Calculated properties

reaction Al(CH3CH(CH2)CH3)3Cl* → Al(CH3CH(CH2)CH3)2Cl* + CH3CH(CH2)CH3* on Al/Cu-terminated θ-CuAl2(101) by optB88-vdW//rev-vdW-DF2 (remark: the same calculation in rev-vdW-DF2 missed its lab check) -> E<sub>a</sub> from the adsorbed reactant 0.29 eV